Compound	Space group	Method	Remark	Formation energy [eV per atom]
intermetallic Pt₄AuNi₅	P4/mmm, no. 123	HSE06	doubtful: it includes the strain energy of another functional's geometry	-0.25
NbWAl6	C2/m	PBEsol	-	-0.26
CaTiGe₂O₇	C2, no. 5	SevenNet-0 (machine-learned potential)	-	-2.38
PuSi	Pnma	LDA	doubtful: it includes the strain energy of another functional's geometry	-0.41